Computed values

compound	functional	result
decomposition step of surface-bound cyclic CH(O)CHCHCHCH to cyclic CCHCH(O)CHCH plus adsorbed H on Rh(100)	rev-vdW-DF2	length of the breaking C-H bond in the transition state 1.70 Å; absolute value of the transition-state imaginary frequency, frozen slab 793 1/cm; net charge on the adsorbate at the saddle point (Bader partitioning) -0.72 e; ΔZPE‡ (forward) -0.20 eV
Langmuir–Hinshelwood step cyclo[C(O)CCH2CH2CHCCH2CH2](a) + O(a) → cyclo[C(O)CCHCH2CHCCH2CH2](a) + OH(a) over Pt(111)	rev-vdW-DF2	length of the breaking C-H bond in the transition state 1.39 Å; transition-state H–O distance for the bond being formed 1.53 Å; absolute value of the transition-state imaginary frequency, frozen slab 1174 1/cm; net charge on the adsorbate at the saddle point (Bader partitioning) -0.78 e; ΔZPE‡ (forward) -0.16 eV